Simulation summary

r2SCAN predicts that HfV₆Sn₄ in #166 has a total spin magnetization with SOC of 0.37 μB per formula unit.
r2SCAN+rVV10 gives Pb₂U₃Se₈ in #12 a total spin magnetization with SOC of 5.68 μB per formula unit.
r2SCAN gives Pd5Au2Ga in I4/mmm a total spin magnetization with SOC of 0.00 μB per formula unit.
r2SCAN gives Pd₉Cu₂Au in #123 a total spin magnetization with SOC of 0.14 μB per formula unit.